First-principles data

H4AsF in P63mc by PBE (remark: doubtful) => volume 26.5 Å³ per atom